Simulation summary

## rhombohedral RbKSn<sub>2</sub>O<sub>3</sub> (R-3m)
PBE results
remark: doubtful: the cell and its end members may not have kept one structure
mixing enthalpy with respect to R-3m K<sub>2</sub>Sn<sub>2</sub>O<sub>3</sub> and R-3m Rb<sub>2</sub>Sn<sub>2</sub>O<sub>3</sub>: 3.388 meV atom⁻¹